Ta2Nb3VC3 (space group P3m1, no. 156) | DFT (LDA) | density of states within about 0.4 eV of the Fermi energy 0.494 states/eV per atom
NbTi2C3 (space group P-3m1, no. 164), (10-10) surface plane, thickness t = 5.3 Å | r²SCAN+SOC | surface formation energy 3.80 J m-2
RuFeSi (space group Cmcm, no. 63), cobalt at the iron position (Co_Fe), x_Co = 8.33% | DFT-HSE06 | density of states within about 0.4 eV of the Fermi energy 0.254 states/eV per atom | spin polarization around the Fermi energy -0.32 % | net spin magnetization integrated over the cell 38.03 μB | max. atomic spin moment ms 3.194 μB
Ca2Pd6Si (space group R-3m, no. 166), germanium at the silicon position (Ge_Si), 1/4 substitution | HSE12 | density of states within about 0.4 eV of the Fermi energy 0.185 states/eV per atom